Mg4SeTe3 (No. 156)
functional: r2SCAN+rVV10
theoretical minimum direct energy gap: 2.497 eV

Sb4Se3Te3 (No. 31), +0.5% biaxial strain in the (010) plane
functional: HSE06@PBE
theoretical minimum direct energy gap: 0.748 eV

Mg4NAsCl2 (I-4m2)
functional: HSE06@PBE
theoretical minimum direct energy gap: 2.332 eV

AgInMo2O8 (I-4), at 10 GPa
functional: PBEsol
theoretical minimum direct energy gap: 0.729 eV

In2Ga3As5 (No. 5)
functional: HSEsol
theoretical minimum direct energy gap: 0.837 eV
expt.: Ga0.6In0.4As (alloy, F-43m): band gap = 0.9 eV (polycrystal, direct, n-type, extrapolated to 0 K, optical absorption)

HfS2 (No. 186)
functional: HSE06@PBE
theoretical minimum direct energy gap: 2.913 eV

Cs2SiCl2F4 (No. 139)
functional: HSE06@PBE
theoretical minimum direct energy gap: 6.991 eV

Sc2Ge2Te5 (P-3m1)
functional: B3LYP
theoretical minimum direct energy gap: 1.613 eV